Computed values

formula; space group; system; method; remark; enthalpy of formation [eV per atom]; lab value
MgGeO3; Cm; -; DFT-LDA; doubtful: it includes the strain energy of another functional's geometry; -2.2; MgGeO3 (phase not stated): formation enthalpy -1208.3 kJ/mol, or -2.5046 eV/atom (298 K)
monoclinic ordered Sn0.5Ge0.25Si0.25O2; Pm; -; SevenNet-0 (machine-learned potential); -; -1.8; -
rhombohedral yttrium orthoaluminate; R-3c; -; DFT (PBE); -; -3.3; YAlO3 (perovskite, Pnma): formation enthalpy -1813.4 kJ/mol (298 K)
tetragonal AlInMnNi; P4mm; 1 + 1 superlattice; DFT (PBE); -; -0.2; -